## Tl2CeAs2O6 in C2/m, No. 12
HSE06 results
calculated smallest direct band-gap energy E_g,dir: 1.96 eV
calculated band gap with SOC: 1.85 eV
calculated lowest direct bandgap including spin-orbit interaction: 1.85 eV